Ga2S3 [Imm2], (100) surface, 12.6 Å film by HSE -> calculated band gap Eg 3.1 eV [observed: bulk Ga2S3 (Cc): band gap = 3.4 eV]
RuGeS [Pmn21], (100) surface, 7.4 Å film by WC (remark: doubtful: the gap is so narrow that the bands may be crossed or inverted) -> calculated band gap Eg 0.1 eV